* In2La6O (Fm-3m): MS1 N(E) within ~0.4 eV of E_F 0.984 states/eV per atom
* HfNi11P (C2/m), neutral Ni vacancy (next to 10 Ni), 26-atom cell: r²SCAN (remark: doubtful: the cells may be in different spin or electronic states, so their differences needn't come from the stated change) N(E) within ~0.4 eV of E_F 0.987 states/eV per atom, degree of spin polarisation around E_F -47.63 %, largest local magnetic moment (spin contribution) 0.701 μ_B
* Cu4Ag2Ni (I4mm), neutral Ni-on-Cu antisite defect (Ni(Cu)) (next to 12 Cu and 1 Ni), calculated in a cell of 35 atoms: r²SCAN N(E) within ~0.4 eV of E_F 0.461 states/eV per atom
* Ta3V8Au (P3m1), neutral Ta vacancy (next to 1 Au, 3 Ta and 12 V), 36-atom cell: GGA-PBEsol N(E) within ~0.4 eV of E_F 1.094 states/eV per atom
* W2TaTi2N5 (P3m1), neutral Ta-on-W antisite defect (Ta(W)) (site 2 of 2), calculated in a cell of 40 atoms: AM05 N(E) within ~0.4 eV of E_F 0.418 states/eV per atom
* Ca3Pd2 (P4/mbm): HSE12 N(E) within ~0.4 eV of E_F 0.346 states/eV per atom
* Ir2La5Sb (Fmmm), Sb-site Bi (Bi(Sb)), site fraction 1/4: GGA-PBEsol N(E) within ~0.4 eV of E_F 0.927 states/eV per atom
* Ba2CuAuO4 (P4/mmm), neutral Cu vacancy, 32-atom cell: BLYP N(E) within ~0.4 eV of E_F 0.833 states/eV per atom, largest local magnetic moment (spin contribution) 0.009 μ_B
* Zn3Ni2Rh (P4/mmm): OFR2 N(E) within ~0.4 eV of E_F 0.418 states/eV per atom
* CuScGe (P-62m), Ge-site In (In(Ge)) (next to 6 Cu and 3 Sc), doped with 5.56% indium: r²SCAN N(E) within ~0.4 eV of E_F 0.223 states/eV per atom
* TiFe4Zn (F-43m), neutral Ti-on-Fe antisite, 24-atom cell: r²SCAN (remark: doubtful) N(E) within ~0.4 eV of E_F 0.749 states/eV per atom, degree of spin polarisation around E_F -40.30 %, net spin magnetisation per cell 25.64 μ_B, largest local magnetic moment (spin contribution) 2.458 μ_B
* AgPdZr (P63/mmc), neutral Zr-on-Pd antisite defect (Zr(Pd)), calculated in a cell of 36 atoms: r²SCAN N(E) within ~0.4 eV of E_F 0.714 states/eV per atom
* Pd3ZrGe3Si (Pm), neutral vacancy on the Zr sublattice (V(Zr)), calculated in a cell of 32 atoms: GGA-PBEsol N(E) within ~0.4 eV of E_F 0.468 states/eV per atom
* Zn2Pd9Ta (P4/mmm), neutral vacancy on the Zn sublattice (V(Zn)), calculated in a cell of 48 atoms: BEEF-vdW N(E) within ~0.4 eV of E_F 0.756 states/eV per atom
* A15 IrV3, Ir-site Pt (Pt(Ir)), doped with 25% platinum: GGA-PBEsol N(E) within ~0.4 eV of E_F 0.904 states/eV per atom
* InTi2ZrB (P2/m), Zr-site Nb (Nb(Zr)), site fraction 1/6: GGA-PBEsol N(E) within ~0.4 eV of E_F 0.692 states/eV per atom
* HfGe2 (C2/c): HISS N(E) within ~0.4 eV of E_F 0.226 states/eV per atom
* Co3W2 (Fdd2): GGA-PBEsol N(E) within ~0.4 eV of E_F 0.908 states/eV per atom
* FeNb2B2 (P4/mbm), neutral vacancy on the Fe sublattice (V(Fe)), calculated in a cell of 30 atoms: GGA-PBEsol N(E) within ~0.4 eV of E_F 0.528 states/eV per atom, degree of spin polarisation around E_F 36.82 %, net spin magnetisation per cell 7.627 μ_B, largest local magnetic moment (spin contribution) 1.630 μ_B
* Ga3ZnY3Ge2 (P31m), neutral vacancy on the Y sublattice (V(Y)), calculated in a cell of 27 atoms: HSE N(E) within ~0.4 eV of E_F 0.295 states/eV per atom
* CsCl-type CuPd, Pd-site Sb (Sb(Pd)), site fraction 1/16: r²SCAN+SOC (remark: doubtful) N(E) within ~0.4 eV of E_F 0.473 states/eV per atom
* Fe3Ni (P2/m), Co substituting for Fe (8-fold site), 4.17% Co: GGA-PBEsol N(E) within ~0.4 eV of E_F 1.036 states/eV per atom, degree of spin polarisation around E_F -29.82 %, net spin magnetisation per cell 64.41 μ_B, largest local magnetic moment (spin contribution) 2.544 μ_B
* RhTaP (P31m), neutral vacancy on the P sublattice (V(P)) (3-fold site), calculated in a cell of 27 atoms: TM N(E) within ~0.4 eV of E_F 0.669 states/eV per atom
* InZr2N (P63/mmc), N-site P (P(N)), site fraction 1/8: HSE N(E) within ~0.4 eV of E_F 0.335 states/eV per atom